DFT results

formula; symmetry; system; theory; work function Φ [eV]
hexagonal MgTa₂N₃; #193; (112̄0) facet; r2SCAN; 3.5
orthorhombic CaCuIn₂; #63; (010) facet; r2SCAN; 3.0
hexagonal Hf₅Sb₃; #193; (0001) facet; r2SCAN; 3.4
cubic ScCoNiSn; #216; (110) facet; r2SCAN; 4.0
rhombohedral RbPdCd₃; #166; (011̄2) facet; r2SCAN+rVV10; 2.8
orthorhombic YCu₄Al; #65; (221) facet; r2SCAN; 3.9
cubic TaTc; #221; (210) facet; r2SCAN; 4.1
orthorhombic Pr₃Cu₄Sn₄; #71; (121) facet; r2SCAN; 3.7
GdHg3; P63/mmc; (11-20) surface; r2SCAN; 4.0
trigonal Zr₂O; #162; (101̄0) facet; r2SCAN; 3.2
tetragonal ZrCoBC; #129; (110) facet; r2SCAN; 3.9
orthorhombic Sr₃Cu₄Ge₄; #71; (114) facet; r2SCAN+rVV10; 3.5